First-principles data

intermetallic Mo3Ir (#223)
functional: r²SCAN
density of states within about 0.4 eV of the Fermi energy: 1.012 states/eV per atom

W2S3Te (#156)
functional: rev-vdW-DF2
V/N: 19.6 A^3/atom

barium cadmium bismuth fluoride BaCdBiF (#129)
functional: PET-MAD-S 1.6 (machine-learned potential)
ΔH_f: -1.96 eV atom⁻¹

Zn2GeS4 (#121)
functional: LDA
lattice parameter a: 5.292 Å
cell length c: 9.891 Å
density ρ: 3.976 g/cm³
nearest-neighbor distance averaged over all atoms: 2.240 Å
average bond length from S to its 3 closest atoms: 2.269 Å

WSeTe, freestanding sheet, bilayer, one layer rotated by 180°, Se directly above Te
functional: rev-vdW-DF2
remark: doubtful
ionization energy: 4.23 eV

indium telluride In2Te3, freestanding sheet, parallel-stacked bilayer with Te directly above non-interfacial Te
functional: rVV10
density of states within about 0.2 eV of the Fermi energy: 0.382 states/eV per atom

Y2Te2Se, freestanding sheet
functional: r²SCAN+D3(BJ)-ATM
ΔH_f: -1.73 eV atom⁻¹

gallium selenide GaSe, freestanding sheet, bilayer, 0° twist, Se at the hollow site
functional: PBEsol+D3(BJ)
electron affinity χ: 4.04 eV

intermetallic AuCuSn (#139)
functional: GGA-PBEsol
density of states within about 0.4 eV of the Fermi energy: 0.303 states/eV per atom

Cd2MgZnTe4 (I-4), 1 + 1 superlattice
functional: GGA-PBE
remark: doubtful: it includes the strain energy of another functional's geometry
ΔH_f: -0.54 eV atom⁻¹

TiWAl2Co2 (P-4m2), 2 + 2 superlattice
functional: MACE-MPA-0 (machine-learned potential)
V/N: 13.4 A^3/atom

hafnium selenide HfSe2, freestanding sheet, parallel-stacked bilayer with Se directly above non-interfacial Se
functional: PBE+D3(BJ)
ionization energy: 5.44 eV

BiSbTe3, freestanding sheet, bilayer, 180° twist, Te above subsurface Te
functional: LDA
theoretical minimum vertical band gap: 0.523 eV

Bi2SSe2, freestanding sheet, parallel bilayer, Se-on-S stacking
functional: PBEsol+D3(BJ)
theoretical VBM–CBM gap: 0.53 eV

MoWSi2C4 (#156), m/n superlattice, m = 1, n = 1
functional: LDA
density of states within about 0.4 eV of the Fermi energy: 0.409 states/eV per atom

Ga2Al2SiCO2 (#156), m/n superlattice, m = 1, n = 1
functional: MACE-MPA-0 (machine-learned potential)
ΔH_f: -0.68 eV atom⁻¹

WMoSe2S2 (#187), m/n superlattice, m = 2, n = 2
functional: MACE-MPA-0+D3(BJ) (machine-learned potential)
V/N: 19.2 A^3/atom

TaNb5C3N3 (#157), m/n superlattice, m = 1, n = 1
functional: r²SCAN
V/N: 10.9 A^3/atom

InGaSSe, freestanding sheet
functional: HSE06@PBE
theoretical VBM–CBM gap: 2.68 eV

CoPtNi (P3m1)
functional: EAM (force field)
G_H: 57.77 GPa
VRH Young's modulus: 157.2 GPa
elastic constant C11: 288.2 GPa
elastic constant C12: 155.9 GPa
elastic constant C13: 129.4 GPa
elastic constant C33: 280.6 GPa

intermetallic LiAg (#166), m/n superlattice, m = 1, n = 1
functional: LDA
ρ_0λ along c: 11.29 10⁻¹⁶ Ω m²

molybdenum tungsten oxide MoWO6 (#225), m/n superlattice, m = 1, n = 1
functional: PET-OMAD-S (machine-learned potential)
V/N: 13.7 A^3/atom

Ti2InN MAX phase
functional: GGA-PBEsol
ΔH_f: -1.23 eV atom⁻¹

SnSe2, sheet, two layers, parallel, Se over Sn
functional: MACE-MPA-0+D3(BJ) (machine-learned potential)
adhesion energy between the two layers: 0.374 J/m^2

mercury zinc sulfide HgZnS2 (#156)
functional: revTPSS
electron band mass: 0.09 mₑ

scandium aluminum gallium nitride Sc2AlGaN4 (#123), m/n superlattice, m = 3, n = 3
functional: GGA-PBE
V/N: 10.5 A^3/atom

PdPtTe2Se2 (#156), m/n superlattice, m = 1, n = 1
functional: LDA
density of states within about 0.4 eV of the Fermi energy: 0.386 states/eV per atom

intermetallic ZrTi (#164), m/n superlattice, m = 2, n = 2
functional: revPBE
density of states within about 0.4 eV of the Fermi energy: 1.263 states/eV per atom

magnesium cadmium sulfide MgCd3S4 (#215)
functional: GGA-PBE
electron band mass: 0.17 mₑ

HgZnSeS (#160), m/n superlattice, m = 1, n = 1
functional: GGA-PBE
bulk modulus B: 51 GPa

intermetallic Zr3Hg (#223)
functional: GGA-PBEsol
density of states within about 0.4 eV of the Fermi energy: 0.789 states/eV per atom

Y2Nb2N4SeS (#156), m/n superlattice, m = 2, n = 2
functional: GGA-PBEsol
density ρ: 5.910 g/cm³
nearest-neighbor distance averaged over all atoms: 2.197 Å
lattice parameter a: 3.653 Å
cell length c: 25.81 Å
average bond length from S to its 6 closest atoms: 2.803 Å
average bond length from Se to its 6 closest atoms: 2.902 Å